Calculations on a sheet of Sn3GeSSe7 in Cm (2 layers) with HSE06+D3 yield a theoretical E<sub>g</sub> (direct) of 1.310 eV.
With HISS+SOC, we obtain for the (010) surface of SnGeBi2Se5 in Cm (5.8 Å film) a theoretical E<sub>g</sub> (direct) of 1.554 eV.
With DFT (r2SCAN), we obtain for a (100)-oriented surface of AgZn<sub>2</sub>AlSe<sub>4</sub> (silver zinc aluminum selenide) in #121 (14.4 Å slab) a theoretical E<sub>g</sub> (direct) of 1.546 eV.
With HSEsol+SOC, we obtain for a (110)-oriented surface of LuTaO<sub>4</sub> (lutetium tantalum oxide) in #12 (11.3 Å slab) a theoretical E<sub>g</sub> (direct) of 5.739 eV.
With r2SCAN+D3(BJ), we obtain for a nanosheet of SnGeSSe<sub>3</sub> in #11 (thickness of 2 layers) a theoretical E<sub>g</sub> (direct) of 0.584 eV.
With hybrid DFT (HSE06), we obtain for BaAg2GeS4 in I222 a theoretical E<sub>g</sub> (direct) of 2.006 eV.
With DFT (PBEsol), we obtain for a Ca<sub>2</sub>SiO<sub>4</sub>(001) slab in #15 (14.9 Å slab) a theoretical E<sub>g</sub> (direct) of 4.134 eV.
With sX-LDA, we obtain for a (11-20)-oriented surface of Li<sub>2</sub>BaCaP<sub>2</sub> (lithium barium calcium phosphide) in #164 (8.8 Å slab) a theoretical E<sub>g</sub> (direct) of 1.244 eV.
Calculations on the (100) surface of TaIrO4 in C2/m (11.9 Å film) with DFT (r2SCAN) yield a theoretical E<sub>g</sub> (direct) of 1.235 eV.
With hybrid DFT (HSE06), we obtain for the (11-20) surface of NaGeP in P63mc (3.6 Å film) a theoretical E<sub>g</sub> (direct) of 1.605 eV.
Calculations on ordered Cd<sub>0.5</sub>Zn<sub>0.5</sub>Te in #26 with DFT (PBEsol) yield a theoretical E<sub>g</sub> (direct) of 0.870 eV.
Calculations on Si2GeSn in P2/m with HISS+SOC yield a theoretical E<sub>g</sub> (direct) of 0.534 eV.
Calculations on a (001)-oriented surface of CaPb<sub>4</sub>S<sub>5</sub> (calcium lead sulfide) in #71 (10.4 Å slab) with hybrid DFT (HSE06) yield a theoretical E<sub>g</sub> (direct) of 1.321 eV.
With N12-SX, we obtain for KScSe<sub>2</sub> (potassium scandium selenide) in #164 a theoretical E<sub>g</sub> (direct) of 2.816 eV.
With PBEsol+U, we obtain for AuCoO<sub>2</sub> (gold cobalt oxide) in #166 a theoretical E<sub>g</sub> (direct) of 1.505 eV.
Calculations on a (010)-oriented surface of Cs<sub>2</sub>TlAs (cesium thallium arsenide) in #11 (5.0 Å slab) with hybrid DFT (HSE06) yield a theoretical E<sub>g</sub> (direct) of 0.906 eV.